cubic IrPb (space group Pm-3m) | DFT (LDA) (remark: doubtful: it includes the strain energy of another functional's geometry) | total energy with respect to the P6/mmm structure 296.8 meV atom⁻¹
MgCu2-type CaAl2 | rSCAN (remark: doubtful: it includes the strain energy of another functional's geometry) | total energy with respect to the P6/mmm structure -68.56 meV atom⁻¹
face-centered cubic Hg (space group Fm-3m) | optB88-vdW | total energy with respect to the P6/mmm structure 11.81 meV atom⁻¹
WS3 (space group Pm-3m) | SevenNet-0 (machine-learned potential) | total energy with respect to the P6/mmm structure 90.16 meV atom⁻¹
hexagonal LaZn3Si2 (space group P6/mmm), initial space group P63/m | rev-vdW-DF2 (remark: doubtful: it includes the strain energy of another functional's geometry) | total energy with respect to the P6/mmm structure 4.42 meV atom⁻¹
tetragonal Ag2Hg (space group I4/mmm) | DFT (LDA) (remark: doubtful: it includes the strain energy of another functional's geometry) | total energy with respect to the P6/mmm structure -61.63 meV atom⁻¹
cubic Nb (niobium) (space group Fm-3m) | DFT (r2SCAN) (remark: doubtful: it includes the strain energy of another functional's geometry) | total energy with respect to the P6/mmm structure 140.6 meV atom⁻¹
tetragonal Ti (titanium) (space group I4/mmm) | GFN1-xTB (tight binding) | total energy with respect to the P6/mmm structure -31.41 meV atom⁻¹